Relaxed structures from a DFT study of interstitial Na at the Te core of the Frank partial of interstitial type in CdTe (F-43m)

They can include metastable forms and reference structures, such as a clean host or a free molecule. Learned potentials proposed many of the starting structures, and made any amorphous part.

The defect in the dipole's cell (Cd312NaTe312, charge +3), relaxed in r2SCAN:
625
Lattice="24.1519 -24.6526 0.0031 23.9229 24.6526 -0.1369 0 0 18.5481" pbc="T T T"
Cd 33.388 -11.345 -0.052
Te 33.351 -8.487 -0.055
Cd 36.126 -7.968 -0.066
Cd 28.031 -7.113 -0.054
Te 36.062 -5.067 -0.083
Cd 38.874 -4.846 -0.055
Te 28.096 -4.259 -0.054
Cd 30.829 -3.447 -0.061
Te 30.881 -0.551 -0.075
Te 25.301 3.308 -0.071
Te 33.518 3.333 -0.096
Cd 28.015 4.237 -0.086
Te 19.852 7.144 -0.074
Te 28.027 7.086 -0.098
Cd 22.582 8.01 -0.087
Te 22.666 10.858 -0.096
Te 14.629 11.653 -0.062
Cd 17.408 12.19 -0.078
Te 14.683 -12.551 0.008
Te 30.621 -11.938 -0.047
Cd 17.245 -11.267 -0.008
Te 17.348 -8.416 0.004
Cd 12.04 -8.217 0.02
Te 25.333 -8.014 -0.042
Cd 19.928 -7.173 -0.021
Te 12.183 -5.376 0.047
Cd 6.752 -5.123 0.009
Te 19.952 -4.307 -0.01
Cd 22.631 -3.312 -0.032
Te 6.73 -2.299 0.028
Cd 4.062 -1.403 -0.004
Te 22.607 -0.454 -0.041
Cd 17.101 0.383 -0.031
Cd 25.326 0.459 -0.047
Te 17.021 3.35 0.001
Cd 19.764 4.266 -0.049
Te 11.847 8.575 -0.003
Cd 14.687 8.785 -0.045
Cd 11.835 5.817 0.242
Na 11.672 0.125 0.377
Cd 37.071 -0.254 0.67
Te 8.147 1.498 1.966
Cd 40.569 -1.435 2.12
Cd 45.51 2.386 2.111
Cd 34.551 8.679 2.132
Te 40.24 -5.803 2.226
Cd 43.01 -5.193 2.191
Te 43.165 -2.383 2.16
Cd 29.479 0.451 2.241
Te 40.505 1.362 2.168
Cd 5.423 2.364 2.165
Te 29.427 3.303 2.235
Te 12.84 4.089 2.166
Cd 32.105 4.295 2.239
Te 37.393 4.542 2.214
Cd 15.632 4.59 2.247
Cd 39.983 5.768 2.175
Te 23.949 7.073 2.233
Te 32.096 7.182 2.199
Cd 26.651 8.012 2.223
Cd 18.58 8.219 2.249
Te 26.716 10.858 2.209
Te 18.628 11.078 2.242
Te 34.679 11.519 2.169
Cd 21.363 11.854 2.225
Cd 29.38 11.88 2.197
Te 21.401 14.692 2.21
Te 29.442 14.732 2.188
Cd 24.094 15.59 2.196
Cd 32.027 15.929 2.196
Cd 16.079 16.021 2.225
Te 24.094 18.424 2.176
Cd 26.748 19.4 2.178
Cd 24.112 23.214 2.151
Te 24.215 -23.268 2.25
Te 21.389 -19.457 2.283
Cd 24.016 -18.43 2.278
Te 16.007 -16.077 2.315
Te 31.914 -15.72 2.27
Te 23.953 -15.608 2.28
Cd 18.608 -14.907 2.296
Cd 26.61 -14.645 2.27
Te 34.68 -12.338 2.291
Te 18.652 -12.076 2.302
Cd 13.282 -11.77 2.322
Te 26.618 -11.817 2.277
Cd 21.264 -10.931 2.287
Cd 29.314 -10.948 2.27
Te 37.419 -9.036 2.258
Te 21.307 -8.083 2.291
Te 29.335 -8.111 2.27
Cd 15.928 -7.554 2.288
Cd 32.08 -7.404 2.261
Cd 23.977 -7.087 2.28
Te 8.196 -5.889 2.311
Te 15.973 -4.676 2.271
Te 32.097 -4.529 2.265
Te 24.025 -4.235 2.276
Cd 34.885 -3.991 2.279
Cd 18.547 -3.399 2.304
Cd 26.727 -3.318 2.268
Te 2.827 -2.416 2.31
Cd 14.048 -1.353 2.305
Cd 8.142 -1.323 2.258
Te 34.74 -1.004 2.308
Te 18.491 -0.506 2.306
Te 26.762 -0.463 2.256
Cd 21.206 0.472 2.277
Te 21.16 3.332 2.271
Cd 23.898 4.225 2.252
Te 5.06 5.177 2.251
Cd 7.675 6.135 2.28
Te 15.824 7.503 2.256
Cd 13.333 12.744 2.253
Te 13.415 -8.929 2.362
Cd 10.783 -4.704 2.388
Cd 10.529 9.492 2.35
Te 10.971 -1.853 2.566
Cd 37.76 1.826 2.628
Te 38.997 -2.083 4.386
Cd 36.799 -0.286 4.357
Te 4.021 1.429 4.45
Cd 11.772 5.472 4.387
Cd 25.52 -22.246 4.522
Cd 38.885 -4.896 4.543
Cd 44.406 -1.431 4.501
Te 44.352 1.374 4.469
Cd 9.018 2.355 4.501
Te 33.564 3.354 4.542
Te 41.406 5.049 4.485
Cd 35.858 5.171 4.52
Te 28.039 7.085 4.536
Te 35.931 7.989 4.491
Cd 30.709 8.11 4.519
Cd 38.485 9.294 4.485
Te 22.672 10.858 4.539
Te 30.754 10.974 4.514
Cd 25.364 11.792 4.526
Cd 33.297 12.289 4.506
Te 25.418 14.635 4.512
Cd 28.08 15.626 4.506
Cd 20.112 15.681 4.53
Te 20.126 18.505 4.519
Te 28.097 18.468 4.484
Cd 22.814 19.395 4.503
Te 22.87 22.225 4.48
Te 25.304 -19.425 4.586
Cd 20.096 -18.524 4.611
Cd 27.943 -18.456 4.571
Te 20.004 -15.72 4.614
Te 27.914 -15.635 4.58
Cd 30.587 -14.754 4.573
Cd 22.635 -14.658 4.602
Te 14.689 -12.529 4.635
Te 30.614 -11.938 4.59
Te 22.626 -11.828 4.609
Cd 33.373 -11.317 4.608
Cd 17.247 -11.239 4.607
Cd 25.295 -10.856 4.599
Te 33.342 -8.471 4.589
Te 17.334 -8.391 4.601
Te 25.332 -8.015 4.601
Cd 36.122 -7.982 4.589
Cd 19.927 -7.183 4.608
Cd 28.031 -7.115 4.595
Cd 6.782 -5.09 4.615
Te 36.063 -5.085 4.626
Te 19.964 -4.318 4.596
Te 28.091 -4.261 4.591
Cd 30.825 -3.453 4.592
Cd 22.639 -3.31 4.59
Te 6.833 -2.259 4.571
Cd 4.145 -1.388 4.591
Te 30.832 -0.555 4.584
Te 22.631 -0.454 4.58
Cd 25.348 0.459 4.571
Cd 41.722 2.263 4.55
Te 25.307 3.308 4.568
Te 16.962 3.375 4.567
Cd 28.019 4.235 4.559
Cd 19.726 4.263 4.577
Te 8.972 5.155 4.571
Te 19.854 7.141 4.567
Cd 22.583 8.008 4.554
Te 11.836 8.314 4.589
Cd 14.641 8.746 4.559
Te 14.59 11.611 4.57
Cd 17.369 12.168 4.557
Te 17.357 15.008 4.551
Te 9.494 -9.52 4.651
Cd 12.019 -8.175 4.695
Cd 14.693 -4.063 4.734
Cd 17.163 0.443 4.662
Te 12.121 -5.335 4.782
Cd 33.473 0.439 4.767
Te 14.682 -1.171 4.916
Te 11.767 1.76 4.924
Cd 11.683 -1.079 5.169
Cd 37.787 2.002 5.598
Cd 40.462 -1.368 6.674
Te 7.696 1.387 6.748
Cd 42.973 -5.174 6.827
Te 43.061 -2.356 6.791
Te 40.289 1.397 6.797
Cd 5.087 2.434 6.848
Cd 45.606 2.387 6.776
Cd 32.113 4.307 6.838
Te 37.376 4.482 6.796
Cd 39.933 5.775 6.764
Te 32.09 7.189 6.845
Te 26.718 10.862 6.844
Te 34.679 11.512 6.838
Cd 29.382 11.881 6.833
Te 21.409 14.688 6.843
Te 29.439 14.732 6.826
Cd 24.101 15.589 6.832
Cd 32.016 15.95 6.821
Te 24.118 18.424 6.815
Cd 26.775 19.404 6.802
Cd 24.167 23.232 6.771
Te 24.311 -23.249 6.875
Te 21.408 -19.459 6.924
Te 29.208 -19.411 6.904
Cd 24.03 -18.425 6.906
Te 15.993 -16.072 6.937
Te 31.901 -15.715 6.887
Te 23.968 -15.602 6.915
Cd 18.595 -14.899 6.923
Cd 26.628 -14.642 6.903
Te 34.683 -12.392 6.896
Te 18.635 -12.067 6.929
Te 26.634 -11.81 6.912
Cd 21.251 -10.932 6.926
Cd 29.327 -10.924 6.909
Te 37.42 -9.059 6.897
Te 21.295 -8.083 6.929
Te 29.374 -8.083 6.909
Cd 32.121 -7.335 6.907
Cd 23.964 -7.085 6.916
Te 40.206 -5.782 6.883
Te 32.174 -4.454 6.902
Te 24.008 -4.234 6.915
Cd 34.93 -3.706 6.901
Cd 18.62 -3.39 6.927
Cd 26.711 -3.32 6.906
Te 2.878 -2.409 6.898
Te 35.119 -0.738 6.894
Te 18.576 -0.509 6.945
Te 26.732 -0.466 6.904
Cd 29.44 0.439 6.902
Cd 21.262 0.483 6.91
Te 21.155 3.341 6.893
Te 29.434 3.298 6.874
Cd 23.891 4.229 6.883
Cd 7.712 6.147 6.885
Te 23.957 7.077 6.869
Te 15.811 7.511 6.893
Cd 26.659 8.016 6.853
Cd 18.585 8.224 6.885
Cd 34.548 8.676 6.851
Cd 10.529 9.416 6.874
Te 18.628 11.08 6.872
Cd 21.366 11.85 6.857
Cd 13.329 12.726 6.895
Cd 16.073 16.039 6.869
Cd 13.29 -11.803 6.966
Te 13.438 -8.97 6.988
Cd 15.981 -7.669 6.974
Te 8.157 -5.872 6.952
Te 16.131 -4.816 7.004
Cd 8.086 -1.425 6.95
Cd 15.911 4.564 6.96
Te 12.984 4.755 7.049
Cd 10.675 -4.537 7.106
Te 10.75 -1.77 7.627
Te 12.041 2.175 7.629
Cd 9.217 2.533 8.754
Te 14.542 -0.918 8.859
Te 39.064 -2.018 9.077
Cd 44.393 -1.414 9.089
Cd 33.556 0.429 9.141
Te 44.267 1.393 9.052
Cd 41.639 2.361 9.077
Te 41.376 5.122 9.095
Te 35.983 7.831 9.126
Cd 38.491 9.25 9.135
Cd 33.273 12.333 9.141
Cd 28.072 15.616 9.145
Te 20.135 18.52 9.131
Te 28.07 18.454 9.133
Cd 22.819 19.418 9.12
Te 22.866 22.249 9.077
Cd 25.47 -22.227 9.234
Te 25.294 -19.408 9.232
Cd 20.094 -18.511 9.232
Cd 27.932 -18.434 9.225
Te 19.999 -15.707 9.241
Te 27.922 -15.617 9.227
Cd 30.608 -14.762 9.22
Cd 22.634 -14.657 9.231
Te 30.621 -11.944 9.223
Te 22.627 -11.827 9.24
Cd 33.385 -11.342 9.21
Cd 25.296 -10.854 9.228
Te 33.35 -8.484 9.215
Te 25.332 -8.012 9.231
Cd 36.125 -7.965 9.206
Cd 28.029 -7.11 9.22
Te 36.061 -5.064 9.19
Cd 38.874 -4.844 9.219
Te 28.095 -4.257 9.22
Cd 14.66 -3.768 9.179
Cd 30.829 -3.446 9.213
Cd 22.641 -3.312 9.244
Te 30.883 -0.551 9.2
Te 22.626 -0.454 9.241
Cd 25.339 0.462 9.231
Te 3.94 1.414 9.192
Te 25.307 3.311 9.201
Te 33.519 3.33 9.178
Cd 28.019 4.24 9.187
Cd 19.746 4.261 9.222
Cd 35.869 4.963 9.152
Te 9.056 5.266 9.194
Te 19.86 7.142 9.201
Te 28.03 7.089 9.176
Cd 22.586 8.01 9.187
Cd 30.697 8.11 9.163
Cd 14.691 8.79 9.223
Te 22.67 10.859 9.178
Te 30.751 10.977 9.153
Te 14.631 11.659 9.211
Cd 25.363 11.784 9.164
Cd 17.41 12.195 9.194
Te 25.411 14.626 9.152
Te 17.381 15.028 9.18
Cd 20.134 15.698 9.159
Te 14.687 -12.564 9.286
Cd 17.254 -11.293 9.272
Te 9.495 -9.487 9.275
Te 17.371 -8.447 9.293
Cd 12.044 -8.179 9.302
Cd 19.936 -7.175 9.255
Te 12.222 -5.352 9.331
Cd 6.757 -5.123 9.284
Te 19.969 -4.312 9.265
Te 6.715 -2.303 9.261
Cd 4.057 -1.405 9.253
Cd 17.059 0.318 9.253
Te 17.018 3.331 9.272
Te 11.85 8.59 9.259
Cd 11.819 5.837 9.511
Cd 37.084 -0.259 9.97
Te 8.047 1.542 11.207
Te 43.173 -2.379 11.436
Cd 40.575 -1.433 11.397
Cd 13.68 -1.055 11.406
Te 40.511 1.365 11.445
Cd 5.352 2.396 11.418
Cd 45.494 2.388 11.381
Te 12.866 4.153 11.448
Cd 34.552 8.679 11.407
Te 34.681 11.518 11.443
Te 24.089 18.427 11.447
Cd 26.743 19.401 11.443
Cd 24.103 23.218 11.419
Te 24.198 -23.265 11.515
Cd 24.008 -18.426 11.547
Te 31.915 -15.742 11.529
Cd 26.608 -14.642 11.54
Te 26.617 -11.814 11.549
Cd 29.314 -10.945 11.537
Te 37.421 -9.028 11.531
Te 29.335 -8.109 11.542
Cd 32.081 -7.404 11.534
Te 40.243 -5.798 11.501
Cd 43.013 -5.189 11.465
Te 16.003 -4.692 11.531
Te 32.098 -4.529 11.539
Cd 26.73 -3.316 11.545
Cd 8.062 -1.251 11.483
Te 26.767 -0.462 11.536
Cd 21.207 0.473 11.548
Cd 29.484 0.451 11.518
Te 21.166 3.332 11.535
Te 29.429 3.304 11.51
Cd 23.901 4.227 11.522
Cd 32.107 4.295 11.513
Te 37.394 4.541 11.489
Cd 15.654 4.616 11.498
Te 5.057 5.207 11.526
Cd 39.985 5.765 11.451
Cd 7.701 6.103 11.532
Te 23.953 7.076 11.508
Te 32.097 7.182 11.474
Te 15.839 7.529 11.527
Cd 26.654 8.015 11.498
Cd 18.593 8.233 11.517
Te 26.72 10.861 11.483
Te 18.637 11.091 11.515
Cd 21.371 11.86 11.497
Cd 29.383 11.885 11.471
Cd 13.334 12.752 11.523
Te 21.404 14.698 11.483
Te 29.448 14.737 11.461
Cd 24.096 15.593 11.467
Cd 32.033 15.944 11.466
Cd 16.082 16.026 11.498
Te 21.381 -19.455 11.556
Te 16.01 -16.081 11.593
Te 23.951 -15.604 11.553
Cd 18.613 -14.915 11.575
Te 34.678 -12.317 11.559
Te 18.659 -12.086 11.587
Cd 13.284 -11.771 11.594
Cd 21.267 -10.932 11.564
Te 13.428 -8.934 11.628
Te 21.311 -8.084 11.571
Cd 15.94 -7.552 11.559
Cd 23.98 -7.087 11.557
Te 8.219 -5.877 11.576
Cd 10.789 -4.614 11.637
Te 24.029 -4.235 11.556
Cd 34.886 -3.99 11.553
Cd 18.557 -3.403 11.577
Te 2.814 -2.416 11.568
Te 34.741 -1.003 11.585
Te 18.504 -0.515 11.575
Cd 10.518 9.516 11.597
Te 10.874 -1.774 11.724
Cd 37.768 1.829 11.915
Cd 36.802 -0.284 13.638
Cd 11.786 5.564 13.619
Te 39.002 -2.08 13.662
Te 3.975 1.429 13.708
Cd 8.95 2.389 13.7
Cd 25.482 -22.241 13.795
Cd 27.928 -18.443 13.841
Cd 30.589 -14.75 13.82
Cd 38.888 -4.893 13.818
Te 6.799 -2.257 13.807
Cd 44.413 -1.429 13.779
Cd 25.344 0.459 13.848
Te 44.359 1.376 13.751
Cd 41.728 2.262 13.831
Te 25.307 3.308 13.842
Te 16.98 3.372 13.814
Te 33.565 3.356 13.817
Cd 28.019 4.235 13.833
Cd 19.738 4.26 13.84
Te 41.406 5.047 13.762
Cd 35.86 5.171 13.796
Te 19.855 7.141 13.838
Te 28.04 7.086 13.811
Cd 22.584 8.008 13.828
Te 35.933 7.989 13.766
Cd 30.71 8.112 13.793
Cd 14.647 8.769 13.82
Cd 38.487 9.294 13.761
Te 22.672 10.859 13.813
Te 30.757 10.976 13.788
Te 14.598 11.631 13.843
Cd 25.364 11.792 13.8
Cd 17.379 12.179 13.828
Cd 33.299 12.295 13.777
Te 25.415 14.635 13.785
Te 17.363 15.017 13.825
Cd 28.077 15.627 13.775
Cd 20.118 15.687 13.804
Te 20.13 18.51 13.793
Te 28.087 18.468 13.753
Cd 22.818 19.4 13.777
Te 22.878 22.23 13.759
Te 25.293 -19.419 13.858
Cd 20.096 -18.526 13.889
Te 20.007 -15.721 13.895
Te 27.913 -15.625 13.853
Cd 22.637 -14.658 13.879
Te 14.692 -12.529 13.908
Te 30.615 -11.934 13.856
Te 22.629 -11.828 13.886
Cd 33.373 -11.314 13.884
Cd 17.249 -11.238 13.885
Cd 25.298 -10.856 13.875
Te 9.501 -9.512 13.919
Te 33.343 -8.468 13.864
Te 17.338 -8.391 13.878
Cd 12.025 -8.155 13.943
Te 25.335 -8.015 13.879
Cd 36.123 -7.978 13.863
Cd 19.929 -7.18 13.885
Cd 28.033 -7.115 13.87
Cd 6.77 -5.089 13.853
Te 36.066 -5.082 13.901
Te 19.967 -4.316 13.88
Te 28.093 -4.261 13.868
Cd 14.686 -3.951 13.917
Cd 30.827 -3.454 13.867
Cd 22.64 -3.31 13.867
Cd 4.114 -1.388 13.854
Te 30.836 -0.555 13.862
Te 22.625 -0.453 13.858
Cd 17.108 0.424 13.889
Te 8.993 5.183 13.856
Te 11.832 8.385 13.853
Te 12.142 -5.315 14.012
Te 14.59 -1.088 14
Cd 33.477 0.442 14.045
Te 11.693 1.778 14.073
Cd 11.58 -1.066 14.331
Cd 37.791 2.003 14.882
Cd 40.466 -1.369 15.952
Te 7.651 1.389 15.966
Cd 39.936 5.777 16.042
Cd 42.976 -5.172 16.103
Te 43.066 -2.355 16.068
Te 40.294 1.396 16.077
Cd 5.037 2.432 16.098
Cd 45.612 2.385 16.062
Te 29.432 3.298 16.148
Cd 32.111 4.308 16.112
Te 37.378 4.485 16.073
Cd 7.681 6.19 16.128
Te 23.954 7.074 16.144
Te 32.09 7.19 16.119
Cd 26.656 8.013 16.127
Cd 34.548 8.68 16.123
Te 26.715 10.859 16.118
Te 18.624 11.077 16.145
Te 34.679 11.517 16.11
Cd 21.364 11.848 16.13
Cd 29.379 11.876 16.105
Te 21.408 14.687 16.117
Te 29.43 14.728 16.097
Cd 24.101 15.589 16.105
Cd 32.006 15.938 16.083
Cd 16.077 16.041 16.144
Te 24.119 18.424 16.089
Cd 26.774 19.406 16.076
Cd 24.174 23.232 16.054
Te 24.319 -23.249 16.167
Te 21.409 -19.462 16.202
Te 29.196 -19.411 16.171
Cd 24.029 -18.424 16.184
Te 15.995 -16.069 16.213
Te 31.894 -15.679 16.155
Te 23.971 -15.602 16.193
Cd 18.596 -14.895 16.202
Cd 26.632 -14.642 16.183
Te 34.686 -12.382 16.177
Te 18.635 -12.063 16.209
Cd 13.289 -11.793 16.233
Te 26.637 -11.81 16.189
Cd 21.253 -10.931 16.202
Cd 29.331 -10.926 16.181
Te 37.423 -9.054 16.171
Te 13.435 -8.956 16.245
Te 21.295 -8.082 16.207
Te 29.377 -8.084 16.183
Cd 15.968 -7.626 16.225
Cd 32.124 -7.336 16.184
Cd 23.965 -7.086 16.192
Te 8.119 -5.882 16.211
Te 40.21 -5.78 16.158
Te 16.093 -4.764 16.215
Te 32.176 -4.454 16.178
Te 24.007 -4.234 16.193
Cd 34.933 -3.707 16.177
Cd 18.609 -3.384 16.201
Cd 26.71 -3.322 16.183
Te 2.888 -2.405 16.186
Cd 7.976 -1.427 16.209
Te 35.123 -0.737 16.175
Te 18.532 -0.501 16.195
Te 26.729 -0.467 16.18
Cd 29.438 0.439 16.176
Cd 21.233 0.479 16.176
Te 21.152 3.338 16.165
Cd 23.891 4.226 16.157
Cd 15.963 4.553 16.201
Te 15.796 7.511 16.16
Cd 18.583 8.222 16.153
Cd 10.527 9.428 16.163
Cd 13.332 12.731 16.169
Cd 10.668 -4.646 16.329
Te 13.044 4.854 16.276
Te 11.862 2.373 16.732
Te 10.666 -1.846 16.771
Cd 8.955 2.673 18.006
Te 14.561 -0.943 18.235
Te 39.059 -2.018 18.348
Te 44.273 1.391 18.335
Cd 14.622 -3.855 18.423
Cd 44.397 -1.416 18.367
Cd 33.552 0.432 18.416
Cd 41.644 2.361 18.356
Cd 35.868 4.968 18.427
Te 41.38 5.123 18.371
Te 35.983 7.836 18.399
Cd 30.694 8.106 18.436
Cd 38.489 9.262 18.408
Te 30.748 10.974 18.426
Cd 25.36 11.783 18.438
Cd 33.27 12.327 18.414
Te 25.409 14.625 18.427
Cd 28.07 15.615 18.419
Cd 20.133 15.695 18.434
Te 20.137 18.517 18.407
Te 28.067 18.454 18.409
Cd 22.822 19.416 18.398
Te 22.872 22.247 18.358
Cd 25.495 -22.231 18.523
Te 25.298 -19.412 18.508
Cd 20.098 -18.512 18.511
Cd 27.935 -18.441 18.504
Te 20.001 -15.707 18.517
Te 27.925 -15.624 18.506
Cd 30.605 -14.755 18.502
Cd 22.636 -14.658 18.508
Te 22.63 -11.828 18.515
Cd 25.298 -10.855 18.504
Te 9.481 -9.492 18.545
Te 3.974 1.417 18.486
Te 9.037 5.366 18.466
Te 17.38 15.024 18.454
